Task: estimate the r²SCAN result for a threefold-coordinated Si atom with one dangling bond and three C neighbours, near the interface between SiO₂ and the polar (0001) and (000-1) faces of 4H-SiC (model no. 3) (0.6 Å into the 4H-SiC from interface 1, the Si face, (0001), of 4H-SiC against SiO2, total charge -1, reaction: Si-H + H in a bond of the channel → bare Si + H2) (remark: one path at one site in one model; the bonds that change differ from those named; the same calculation in HSE06 missed its lab check).
Answer: energy of the initial state relative to the neutral dangling bond alone, H2 in the gas and an electron at the conduction edge of 4H-SiC -0.86 eV, energy of the transition state relative to the neutral dangling bond alone, H2 in the gas and an electron at the conduction edge of 4H-SiC 0.69 eV and energy of the final state relative to the neutral dangling bond alone, H2 in the gas and an electron at the conduction edge of 4H-SiC -0.22 eV